Simulation summary

AlI3 (P21/c, no. 14) by optB88-vdW//rev-vdW-DF2 (remark: not checked against measurements) => ΔfG at T = 200 °C, harmonic, referenced to Al(s) + I2(g) at p(I2) = 1 bar -0.761 eV per atom, ΔfG at T = 300 °C, harmonic, referenced to Al(s) + I2(g) at p(I2) = 1 bar -0.707 eV per atom, ΔfG at T = 400 °C, harmonic, referenced to Al(s) + I2(g) at p(I2) = 1 bar -0.654 eV per atom
rutile IrO2 by optB88-vdW//rev-vdW-DF2 (remark: not checked against measurements) => ΔfG at T = 200 °C, harmonic, referenced to Ir(s) + O2(g) at p(O2) = 1 bar -0.688 eV per atom, ΔfG at T = 300 °C, harmonic, referenced to Ir(s) + O2(g) at p(O2) = 1 bar -0.622 eV per atom, ΔfG at T = 400 °C, harmonic, referenced to Ir(s) + O2(g) at p(O2) = 1 bar -0.557 eV per atom
RuP (Pnma, no. 62) by optB88-vdW//rev-vdW-DF2 (remark: not checked against measurements; has imaginary modes) => free energy of formation from the elements (solid Ru + black phosphorus) at 200 °C, harmonic approximation -0.511 eV per atom, free energy of formation from the elements (solid Ru + black phosphorus) at 300 °C, harmonic approximation -0.513 eV per atom, free energy of formation from the elements (solid Ru + black phosphorus) at 400 °C, harmonic approximation -0.515 eV per atom
WI2 (Cmce, no. 64) by optB88-vdW//rev-vdW-DF2 (remark: not checked against measurements) => ΔfG at T = 200 °C, harmonic, referenced to W(s) + I2(g) at p(I2) = 1 bar -0.208 eV per atom, ΔfG at T = 300 °C, harmonic, referenced to W(s) + I2(g) at p(I2) = 1 bar -0.154 eV per atom, ΔfG at T = 400 °C, harmonic, referenced to W(s) + I2(g) at p(I2) = 1 bar -0.101 eV per atom
NbBr4 (C2/m, no. 12) by RPBE//rev-vdW-DF2 (remark: not checked against measurements) => ΔfG at T = 200 °C, harmonic, referenced to Nb(s) + Br2(g) at p(Br2) = 1 bar -0.543 eV per atom, ΔfG at T = 300 °C, harmonic, referenced to Nb(s) + Br2(g) at p(Br2) = 1 bar -0.479 eV per atom, ΔfG at T = 400 °C, harmonic, referenced to Nb(s) + Br2(g) at p(Br2) = 1 bar -0.416 eV per atom
Zr4Al3 (P6/mmm) by optB88-vdW//rev-vdW-DF2 (remark: not checked against measurements) => harmonic formation free energy at 200 °C -0.437 eV per atom, harmonic formation free energy at 300 °C -0.431 eV per atom, harmonic formation free energy at 400 °C -0.425 eV per atom
ZrCl (R-3m) by rev-vdW-DF2 (remark: not checked against measurements; its phonons are doubtful) => ΔfG at T = 200 °C, harmonic, referenced to Zr(s) + Cl2(g) at p(Cl2) = 1 bar -1.208 eV per atom, ΔfG at T = 300 °C, harmonic, referenced to Zr(s) + Cl2(g) at p(Cl2) = 1 bar -1.164 eV per atom, ΔfG at T = 400 °C, harmonic, referenced to Zr(s) + Cl2(g) at p(Cl2) = 1 bar -1.119 eV per atom
3R-ZrCl2 (R3m) by optB88-vdW//rev-vdW-DF2 (remark: not checked against measurements) => ΔfG at T = 200 °C, harmonic, referenced to Zr(s) + Cl2(g) at p(Cl2) = 1 bar -1.630 eV per atom, ΔfG at T = 300 °C, harmonic, referenced to Zr(s) + Cl2(g) at p(Cl2) = 1 bar -1.569 eV per atom, ΔfG at T = 400 °C, harmonic, referenced to Zr(s) + Cl2(g) at p(Cl2) = 1 bar -1.510 eV per atom
monoclinic Mo8O23 (P2/c, no. 13) by optB88-vdW//rev-vdW-DF2 (remark: not checked against measurements; its phonons are doubtful) => ΔfG at T = 200 °C, harmonic, referenced to Mo(s) + O2(g) at p(O2) = 1 bar -1.827 eV per atom, ΔfG at T = 300 °C, harmonic, referenced to Mo(s) + O2(g) at p(O2) = 1 bar -1.762 eV per atom, ΔfG at T = 400 °C, harmonic, referenced to Mo(s) + O2(g) at p(O2) = 1 bar -1.698 eV per atom
A15 Mo3Al (Pm-3n) by RPBE//rev-vdW-DF2 (remark: not checked against measurements) => harmonic formation free energy at 200 °C -0.217 eV per atom, harmonic formation free energy at 300 °C -0.214 eV per atom, harmonic formation free energy at 400 °C -0.210 eV per atom
FeB-type TiSi (Pnma) by RPBE//rev-vdW-DF2 (remark: not checked against measurements) => harmonic formation free energy at 200 °C -0.719 eV per atom, harmonic formation free energy at 300 °C -0.714 eV per atom, harmonic formation free energy at 400 °C -0.709 eV per atom
ScBr3 (R-3, no. 148) by rev-vdW-DF2 (remark: not checked against measurements; has imaginary modes) => ΔfG at T = 200 °C, harmonic, referenced to Sc(s) + Br2(g) at p(Br2) = 1 bar -1.697 eV per atom, ΔfG at T = 300 °C, harmonic, referenced to Sc(s) + Br2(g) at p(Br2) = 1 bar -1.639 eV per atom, ΔfG at T = 400 °C, harmonic, referenced to Sc(s) + Br2(g) at p(Br2) = 1 bar -1.581 eV per atom
cubic Hf3N4 by RPBE//rev-vdW-DF2 (remark: not checked against measurements) => ΔfG at T = 200 °C, harmonic, referenced to Hf(s) + N2(g) at p(N2) = 1 bar -1.042 eV per atom, ΔfG at T = 300 °C, harmonic, referenced to Hf(s) + N2(g) at p(N2) = 1 bar -0.988 eV per atom, ΔfG at T = 400 °C, harmonic, referenced to Hf(s) + N2(g) at p(N2) = 1 bar -0.935 eV per atom
Ir4Si5 (P21/m) by rev-vdW-DF2 (remark: not checked against measurements) => harmonic formation free energy at 200 °C -0.625 eV per atom, harmonic formation free energy at 300 °C -0.625 eV per atom, harmonic formation free energy at 400 °C -0.624 eV per atom
beta-PtI2 by rev-vdW-DF2 (remark: not checked against measurements) => ΔfG at T = 200 °C, harmonic, referenced to Pt(s) + I2(g) at p(I2) = 1 bar -0.107 eV per atom, ΔfG at T = 300 °C, harmonic, referenced to Pt(s) + I2(g) at p(I2) = 1 bar -0.054 eV per atom, ΔfG at T = 400 °C, harmonic, referenced to Pt(s) + I2(g) at p(I2) = 1 bar -0.002 eV per atom
Zr5Si4 (P41212) by RPBE//rev-vdW-DF2 (remark: not checked against measurements) => harmonic formation free energy at 200 °C -0.873 eV per atom, harmonic formation free energy at 300 °C -0.868 eV per atom, harmonic formation free energy at 400 °C -0.864 eV per atom
IrF6 (Pnma, no. 62) by optB88-vdW//rev-vdW-DF2 (remark: not checked against measurements; open d shells are described poorly without a U) => ΔfG at T = 200 °C, harmonic, referenced to Ir(s) + F2(g) at p(F2) = 1 bar -1.259 eV per atom, ΔfG at T = 300 °C, harmonic, referenced to Ir(s) + F2(g) at p(F2) = 1 bar -1.196 eV per atom, ΔfG at T = 400 °C, harmonic, referenced to Ir(s) + F2(g) at p(F2) = 1 bar -1.134 eV per atom
Al3Ir (P63/mmc, no. 194) by optB88-vdW//rev-vdW-DF2 (remark: not checked against measurements) => harmonic formation free energy at 200 °C -0.669 eV per atom, harmonic formation free energy at 300 °C -0.666 eV per atom, harmonic formation free energy at 400 °C -0.663 eV per atom
Nb3Cl7 (Cmce) by r2SCAN+rVV10//rev-vdW-DF2 (remark: not checked against measurements) => ΔfG at T = 200 °C, harmonic, referenced to Nb(s) + Cl2(g) at p(Cl2) = 1 bar -1.296 eV per atom, ΔfG at T = 300 °C, harmonic, referenced to Nb(s) + Cl2(g) at p(Cl2) = 1 bar -1.237 eV per atom, ΔfG at T = 400 °C, harmonic, referenced to Nb(s) + Cl2(g) at p(Cl2) = 1 bar -1.178 eV per atom
orthorhombic Ni4B3 by rev-vdW-DF2 (remark: not checked against measurements) => harmonic formation free energy at 200 °C -0.299 eV per atom, harmonic formation free energy at 300 °C -0.301 eV per atom, harmonic formation free energy at 400 °C -0.304 eV per atom
Al3Hf2 (Fdd2, no. 43) by optB88-vdW//rev-vdW-DF2 (remark: not checked against measurements) => harmonic formation free energy at 200 °C -0.399 eV per atom, harmonic formation free energy at 300 °C -0.394 eV per atom, harmonic formation free energy at 400 °C -0.389 eV per atom
corundum V2O3 (R-3c, no. 167) by RPBE//rev-vdW-DF2 (remark: not checked against measurements; open d shells are described poorly without a U) => ΔfG at T = 200 °C, harmonic, referenced to V(s) + O2(g) at p(O2) = 1 bar -1.785 eV per atom, ΔfG at T = 300 °C, harmonic, referenced to V(s) + O2(g) at p(O2) = 1 bar -1.725 eV per atom, ΔfG at T = 400 °C, harmonic, referenced to V(s) + O2(g) at p(O2) = 1 bar -1.666 eV per atom
Nb4N5 (I4/m, no. 87) by r2SCAN+rVV10//rev-vdW-DF2 (remark: not checked against measurements) => ΔfG at T = 200 °C, harmonic, referenced to Nb(s) + N2(g) at p(N2) = 1 bar -1.047 eV per atom, ΔfG at T = 300 °C, harmonic, referenced to Nb(s) + N2(g) at p(N2) = 1 bar -0.995 eV per atom, ΔfG at T = 400 °C, harmonic, referenced to Nb(s) + N2(g) at p(N2) = 1 bar -0.943 eV per atom
Al4Ni3 (Ia-3d, no. 230) by RPBE//rev-vdW-DF2 (remark: not checked against measurements) => harmonic formation free energy at 200 °C -0.590 eV per atom, harmonic formation free energy at 300 °C -0.587 eV per atom, harmonic formation free energy at 400 °C -0.583 eV per atom
ZrCl3 (P63/mcm, no. 193) by RPBE//rev-vdW-DF2 (remark: not checked against measurements; has imaginary modes; open d shells are described poorly without a U) => ΔfG at T = 200 °C, harmonic, referenced to Zr(s) + Cl2(g) at p(Cl2) = 1 bar -1.401 eV per atom, ΔfG at T = 300 °C, harmonic, referenced to Zr(s) + Cl2(g) at p(Cl2) = 1 bar -1.344 eV per atom, ΔfG at T = 400 °C, harmonic, referenced to Zr(s) + Cl2(g) at p(Cl2) = 1 bar -1.288 eV per atom
orthorhombic PtF6 by RPBE//rev-vdW-DF2 (remark: not checked against measurements; open d shells are described poorly without a U) => ΔfG at T = 200 °C, harmonic, referenced to Pt(s) + F2(g) at p(F2) = 1 bar -0.724 eV per atom, ΔfG at T = 300 °C, harmonic, referenced to Pt(s) + F2(g) at p(F2) = 1 bar -0.661 eV per atom, ΔfG at T = 400 °C, harmonic, referenced to Pt(s) + F2(g) at p(F2) = 1 bar -0.598 eV per atom
Zn2Sc (P63/mmc, no. 194) by r2SCAN+rVV10//rev-vdW-DF2 (remark: not checked against measurements; counts from a magnetic state of an element, which rev-vdW-DF2 finds nonmagnetic) => harmonic formation free energy at 200 °C -0.384 eV per atom, harmonic formation free energy at 300 °C -0.381 eV per atom, harmonic formation free energy at 400 °C -0.377 eV per atom
Al23V4 (P63/mmc, no. 194) by r2SCAN+rVV10//rev-vdW-DF2 (remark: not checked against measurements) => harmonic formation free energy at 200 °C -0.158 eV per atom, harmonic formation free energy at 300 °C -0.154 eV per atom, harmonic formation free energy at 400 °C -0.150 eV per atom
Mn5Si3-type Ti5Si3 by r2SCAN+rVV10//rev-vdW-DF2 (remark: not checked against measurements) => harmonic formation free energy at 200 °C -0.813 eV per atom, harmonic formation free energy at 300 °C -0.809 eV per atom, harmonic formation free energy at 400 °C -0.805 eV per atom
Sc2C3 (I-43d, no. 220) by rev-vdW-DF2 (remark: not checked against measurements; has imaginary modes) => harmonic formation free energy at 200 °C -0.440 eV per atom, harmonic formation free energy at 300 °C -0.446 eV per atom, harmonic formation free energy at 400 °C -0.453 eV per atom
MoB-type WB by RPBE//rev-vdW-DF2 (remark: not checked against measurements) => harmonic formation free energy at 200 °C -0.380 eV per atom, harmonic formation free energy at 300 °C -0.382 eV per atom, harmonic formation free energy at 400 °C -0.384 eV per atom
TaP (I41md, no. 109) by r2SCAN+rVV10//rev-vdW-DF2 (remark: not checked against measurements) => free energy of formation from the elements (solid Ta + black phosphorus) at 200 °C, harmonic approximation -1.005 eV per atom, free energy of formation from the elements (solid Ta + black phosphorus) at 300 °C, harmonic approximation -0.996 eV per atom, free energy of formation from the elements (solid Ta + black phosphorus) at 400 °C, harmonic approximation -0.988 eV per atom